We ran r²SCAN on Ru$_3$PaB (space group Pm$\bar{3}$m, no. 221) and found that its crystal density is 12.44 g/cm^3, its energy above the convex hull of competing phases is -18 meV per atom, its cohesive energy is 6.92 eV atom⁻¹ and its electronic DOS g(E$_F$) is 0.33 per eV per atom. We ran r2SCAN+rVV10 on SnIn$_2$O$_5$ (space group P$\bar{1}$, no. 2) and found that its ΔH$_f$ is -1.88 eV atom⁻¹. When TiAl$_2$MgO$_6$ (space group P1, no. 1) is calculated with r²SCAN, the theoretical smallest direct gap is 3.49 eV. When MnSnVO6 (space group P2/c) is calculated with r2SCAN+U (remark: the magnetic order is undecided), the largest atom-resolved magnetic moment is 4.00 μB, the magnetic polarization J is 0.49 T and the energy of the lowest non-ferromagnetic order relative to the ferromagnetic state is 0.0 meV per magnetic atom. When vanadium(III) oxyfluoride (VOF) (space group Pmn2$_1$, no. 31) is calculated with r2SCAN+U, the theoretical smallest direct gap is 0.62 eV. We ran r²SCAN on Zr$_3$PbO$_2$ (space group C2/m, no. 12) and found that its mean atomic volume is 17.0 Å³/atom. We ran r²SCAN on TiW3Fe4 (space group Im-3m) and found that its shear modulus of elasticity is 77 GPa and its Young's modulus is 201 GPa. When GaCsTe$_2$ (space group P6$_3$mc, no. 186) is calculated with r2SCANh, the ΔH$_f$ is -0.81 eV atom⁻¹. When Fe$_2$CuTlSe$_2$S$_2$ (space group C2/m, no. 12) is calculated with r²SCAN, the bulk modulus B$_0$ is 26 GPa. When Si$_3$BN$_5$ (space group P$\bar{3}$, no. 147) is calculated with r²SCAN, the ΔH$_f$ is -1.25 eV atom⁻¹. When Y$_3$CaH$_6$ (space group R$\bar{3}$m, no. 166) is calculated with r2SCANh, the ΔH$_f$ is -0.67 eV atom⁻¹. When RuGa$_2$OS$_2$ (space group P1, no. 1) is calculated with r2SCAN+rVV10, the crystal density is 4.96 g/cm^3, the energy above the convex hull of competing phases is 181 meV per atom, the cohesive energy is 4.54 eV atom⁻¹ and the electronic DOS g(E$_F$) is 0.18 per eV per atom. When Mn$_3$MgO$_4$ (space group P$\bar{4}$3m, no. 215) is calculated with HSE, the theoretical smallest direct gap is 2.33 eV. When Rh$_4$FeCu$_3$O$_9$ (space group P$\bar{6}$m2, no. 187) is calculated with r2SCAN+U (remark: the magnetic order is undecided), the largest atom-resolved magnetic moment is 3.65 μB. When Mn$_3$Zr$_2$Hf$_2$ (space group P6/mmm, no. 191) is calculated with r²SCAN, the net spin moment is 0.34 μB/atom. We ran r²SCAN on TaTiO$_3$F$_3$ (space group R3, no. 146) and found that its crystal density is 4.89 g/cm^3, its energy above the convex hull of competing phases is 7 meV per atom and its cohesive energy is 6.39 eV atom⁻¹.